wurtzite AlN, pair made of Ge at the Al position and the N vacancy (GeAl–VN), charge -3, spin 1/2, about Cs symmetry, nucleus: Al with 4 N at 1.83 to 2.02 Å, 2.77 Å from the atom with the most spin by hybrid DFT (HSE06) (remark: the isotropic part lacks core polarization) -> principal ²⁷Al hyperfine value (smallest in size) -5.12 MHz, principal ²⁷Al hyperfine value (middle in size) -5.50 MHz, principal ²⁷Al hyperfine value (largest in size) -5.54 MHz